With r2SCAN, we obtain for Rb2SiO3 in Cmcm, #63 a density of 3.72 g/cm^3 and a crystal binding energy relative to isolated atoms of 4.92 eV/atom. Calculations on CdTlCs2Br2Cl4 in P4/mmm, #123 (nonmagnetic calculation) with r²SCAN+rVV10 yield a density of 4.47 g/cm^3, a crystal binding energy relative to isolated atoms of 2.94 eV/atom and a DOS at E_F of 0.043 per eV per atom. With r2SCAN, we obtain for CuLi4NaN2 in Imm2, #44 a density of 2.56 g/cm^3, a formation energy with respect to competing phases of 34 meV atom⁻¹ and a crystal binding energy relative to isolated atoms of 2.93 eV/atom. Calculations on LiCm2HO3 in Immm, #71 with r2SCAN yield a density of 11.53 g/cm^3, a formation energy with respect to competing phases of 9 meV atom⁻¹ and a crystal binding energy relative to isolated atoms of 5.50 eV/atom.